Simulation summary

When a N–Nb defect pair (N_i–Nb_Hf) in monoclinic HfO2 in P2_1/c, no. 14 (charge -1, spin 1/2, about C1 symmetry, nucleus: Nb with 7 O at 2.00 to 2.33 Å and 1 N at 2.10 Å, part of the defect and with the most spin) is calculated with r²SCAN on HSE06 geometries (remark: transition-metal guests' couplings missed their lab check; this charge is never the stable one; much of the isotropic part may be the PAW potential's error; the PAW potential put a test molecule's isotropic part far off; the orbital term is left out, and may be large; in a test radical the isotropic part was over 25% off the all-electron value), the A_iso(⁹³Nb) is -277 MHz.